First-principles data

Sc3RhPd2Ga3 [P-62m] was studied in BEEF-vdW (remark: doubtful: it includes the strain energy of another functional's geometry), where its ΔE_f equals -0.82 eV per atom.

triclinic RbSbS2 [P-1] was studied in optB88-vdW (remark: doubtful: it includes the strain energy of another functional's geometry), where its ΔE_f equals -0.88 eV per atom.

tetragonal MnFe2CoNi2 [P4/mmm] was studied in SOGGA (remark: doubtful: it includes the strain energy of another functional's geometry), where its ΔE_f equals 0.03 eV per atom.

orthorhombic LaCN2F [Cmcm] was studied in r2SCAN, where its ΔE_f equals -1.92 eV per atom.

Within r2SCAN, SrCuGe [P213] (remark: doubtful: it includes the strain energy of another functional's geometry) is found to have a ΔE_f of -0.43 eV per atom.

double half-Heusler Ti2Ni2InSb was studied in PET-OMat-S (machine-learned potential), where its ΔE_f equals -0.46 eV per atom.

Li3MnPt4Sn4 [P-43m] was studied in SevenNet-l3i5 (machine-learned potential) (remark: not the ground state), where its ΔE_f equals -0.53 eV per atom.

Within MS-PBEl, CoAg2Cu [P3m1] (remark: doubtful: it includes the strain energy of another functional's geometry) is found to have a ΔE_f of 0.17 eV per atom.

tetragonal Ca4Fe4P4CN3 [I4mm] was studied in HSE06, where its ΔE_f equals -0.50 eV per atom.

Mg6TeSe5 [C2/m] was studied in PBEsol, where its ΔE_f equals -1.17 eV per atom.

orthorhombic Sc4CSe3 [Cmmm] was studied in HSE06, where its ΔE_f equals -1.59 eV per atom.

orthorhombic HfZrNb3MoN6 [Amm2] was studied in TM (remark: doubtful: it includes the strain energy of another functional's geometry), where its ΔE_f equals -1.27 eV per atom.

tetragonal Hf4NbC5 [I4/m] was studied in r2SCAN, where its ΔE_f equals -1.07 eV per atom.

Ba2V3O9 [P21] was studied in r2SCAN+D3(BJ)-ATM, where its ΔE_f equals -2.97 eV per atom.

Within PET-OMAD-S (machine-learned potential), hexagonal YHg3 [P6_3/mmc] is found to have a ΔE_f of -0.49 eV per atom.

Within PET-OMAD-S (machine-learned potential), monoclinic Ti2VN3 [P2_1/m] is found to have a ΔE_f of -1.70 eV per atom.

Within SevenNet-0 (machine-learned potential), orthorhombic ordered Zn0.375Cd0.625Se0.125Te0.875 [Pmm2] is found to have a ΔE_f of -0.50 eV per atom.

Within HSE06, FeCoPtNi [I-4m2] (remark: doubtful: it includes the strain energy of another functional's geometry) is found to have a ΔE_f of -0.31 eV per atom.

Within RPA@r2SCAN, rhombohedral BC2V6 [R-3] is found to have a ΔE_f of -0.39 eV per atom.

Within PBEsol, orthorhombic ordered InTe0.75S0.25 [Fmm2] is found to have a ΔE_f of -0.28 eV per atom.

monoclinic Lu2Si2O7 [P2_1/c] was studied in PBEsol, where its ΔE_f equals -3.27 eV per atom.

ZrPd4Zn5 [P4/mmm] was studied in PBEsol, where its ΔE_f equals -0.51 eV per atom.

triclinic ordered Zn0.6Cd0.4S0.8Se0.2 [P1] was studied in r2SCAN, where its ΔE_f equals -0.88 eV per atom.

Ca2CdBi2 [Cmc21] was studied in HSE06, where its ΔE_f equals -0.77 eV per atom.

monoclinic GdNbO4 [P2/c] was studied in PBEsol, where its ΔE_f equals -3.26 eV per atom.

In2AlPAs2 [I-4m2] was studied in PET-OMAD-S (machine-learned potential), where its ΔE_f equals -0.27 eV per atom.

tetragonal Nb8Mo [I4/mmm] was studied in PET-MAD-S 1.6 (machine-learned potential), where its ΔE_f equals -0.03 eV per atom.

tetragonal ordered Sr0.5Ca0.5MoO4 [I-4] was studied in PBEsol, where its ΔE_f equals -2.59 eV per atom.

A two-dimensional (2D) nanosheet of rhombohedral InSnTe [R-3m] (1L) was studied in HSE06+D3(BJ) (remark: doubtful: it includes the strain energy of another functional's geometry), where its ΔE_f equals -0.14 eV per atom.

monoclinic Pt2Co3Ni2Al7 [P2/m] was studied in HSE06 (remark: doubtful: it includes the strain energy of another functional's geometry), where its ΔE_f equals -0.82 eV per atom.

Within HSE06, trigonal CoPtCu4 [P-3m1] (remark: doubtful: it includes the strain energy of another functional's geometry) is found to have a ΔE_f of -0.04 eV per atom.

Within vdW-DF2, a two-dimensional (2D) nanosheet of rhombohedral Y2GeCl2 [R-3m] (1L) is found to have a ΔE_f of -1.80 eV per atom.